Formula	Functional	Remark	Result
amorphous ZnGaOx (Zn:Ga = 79:21)	r2SCAN+rVV10	a learned potential made the glass	dens. 5.327 g/cm3; modulus of elasticity 83.906 GPa; mean number of nearest neighbours around a cation 4.126; average bond distance 1.957 angstrom; formation energy per atom -1.643 eV/atom
amorphous In-W-O (cation ratio In:W = 91:9)	r2SCAN+rVV10	a learned potential made the glass	mass density ρm 7.01 g/cm3
amorphous Si70La21Al9 oxynitride with 60% N	r2SCAN+rVV10	a learned potential made the glass	dens. 3.869 g/cm3; modulus of elasticity 134.672 GPa; mean number of nearest neighbours around a cation 4.565; average bond distance 1.991 angstrom; formation energy per atom -1.986 eV/atom
amorphous Si47B34P19 oxide	r2SCAN+rVV10	a learned potential made the glass	mass density ρm 2.16 g/cm3
amorphous SiPLaOx (Si:P:La = 78:12:10)	r2SCAN+rVV10	a learned potential made the glass	mass density ρm 2.67 g/cm3
amorphous Ge24Se62Te14	r2SCAN+rVV10	a learned potential made the glass	mass density ρm 4.38 g/cm3
amorphous Si93Y7 oxynitride with 23% N	a learned potential	-	dens. 2.641 g/cm3; number density 73.552 atoms/nm³; mean cation co-ordination number 4.139
amorphous hafnium titanium oxide (Ti/(Hf+Ti) = 0.4)	r2SCAN+rVV10	a learned potential made the glass	mass density ρm 7.34 g/cm3
amorphous Sn0.56Ga0.22Zn0.13In0.09Ox	r2SCAN+rVV10	a learned potential made the glass	dens. 6.300 g/cm3; modulus of elasticity 123.194 GPa; mean number of nearest neighbours around a cation 5.464; average bond distance 2.039 angstrom; formation energy per atom -1.783 eV/atom
amorphous Ge–Sb–Te (24 at.% Ge, 24 at.% Sb and 52 at.% Te)	a learned potential	-	dens. 5.798 g/cm3; number density 30.898 atoms/nm³; mean number of nearest neighbours per atom 3.180
amorphous Zr–Fe–Hf (57 at.% Zr, 27 at.% Fe and 16 at.% Hf)	r2SCAN meta-GGA	a learned potential made the glass	dens. 8.018 g/cm3; mean number of nearest neighbours 12.327; average bond distance 3.045 angstrom; formation energy per atom 0.102 eV/atom
amorphous SiSrOx (Si:Sr = 79:21)	r2SCAN+rVV10	a learned potential made the glass	dens. 2.726 g/cm3; modulus of elasticity 57.040 GPa; mean number of nearest neighbours around a cation 4.526; average bond distance 1.916 angstrom; formation energy per atom -3.061 eV/atom
amorphous W50Zr50	r2SCAN meta-GGA	a learned potential made the glass	mass density ρm 11.6 g/cm3
amorphous cobalt-iron-tantalum (60 at.% Co, 30 at.% Fe and 10 at.% Ta)	r2SCAN meta-GGA	a learned potential made the glass	dens. 9.753 g/cm3; mean number of nearest neighbours 12.7; average bond distance 2.580 angstrom; formation energy per atom 0.053 eV/atom
amorphous Si-Y-Al-O-N (cation ratio Si:Y:Al = 79:15:6, N/(N+O) = 0.3)	a learned potential	-	dens. 3.015 g/cm3; number density 76.896 atoms/nm³; mean cation co-ordination number 4.357
amorphous Si64Sr29Al7 oxide	r2SCAN+rVV10	a learned potential made the glass	mass density ρm 3.06 g/cm3